{"compound": "AlN(10-10), with one NH2 on each top Al and one H on each top N", "system": "band of the symmetric N-H stretch of weakly hydrogen-bonded NH2 bonded to Al (4 modes per cell) at the reacting site after the step N-H* + MoO2Cl2 → N-MoO2Cl* + HCl, 0.9 nm² cell", "method": "r²SCAN+rVV10", "remark": "the product may have lower forms", "hydrogen-bond length from H to Cl or N or O [Å]": 2.360}